1. W3HfS8 (#187), W-site Sb (Sb_W) (site 2 of 2), substitution level 1/9: PBE+D3(BJ) substitution energy 4.42 eV